Calculated properties

[r2SCAN] 4H-carborundum, complex formed by vanadium substituting for silicon and gallium substituting for silicon, on the hexagonal site of Si and the quasi-cubic site of Si, net spin 0 μB at charge 0 and 1 μB at charge -1 (remark: this method missed its lab check): (0/−1) charge transition level above the VBM = 1.45 eV, (0/−1) charge transition level below the CBM = 1.15 eV
[r²SCAN on HSE06 geometries] monoclinic hafnium(IV) oxide (P21/c), tantalum–tin complex (Ta_Hf–Sn_Hf), charge 0, spin 1/2, about C1 symmetry, nucleus: O with 3 Hf at 2.14 to 2.21 Å and 1 Sn at 2.21 Å, 2.21 Å from the atom with the most spin (remark: this charge is never the stable one): ¹⁷O NQCC = -1.49 MHz, site spin magnetisation (Voronoi-cell integration) = 0.073 electrons
[RPBE on rescaled r²SCAN geometries] zirconium disilicide (ZrSi2) (Cmcm), unsupported (001) film with a thickness of 0.55 nm, made, 3 atomic layers (remark: not checked against measurements): formation energy per atom relative to the parent bulk crystal at 0 K = 0.567 eV per atom, (E − E_bulk)/A at 0 K (A the nominal surface area) = 1.47 J/m^2
[HSE06 on r²SCAN+rVV10 geometries] untwisted (0°) GaSe bilayer with AbbA BccB interlayer registry, at -2% biaxial strain, sites lettered from the bottom, anions in capitals (remark: not checked against measurements): E_VBM − E_vac (top-side vacuum, k at 0.17 of Γ→K) = -6.110 eV, VBM weight on layer 1 from the bottom = 49 %, VBM weight on layer 2 from the bottom = 51 %, E_C(M) − E_vac,top = -3.382 eV, layer 1 character of the conduction-band minimum (bottom layer = 1) = 54 %, layer 2 character of the conduction-band minimum (bottom layer = 1) = 46 %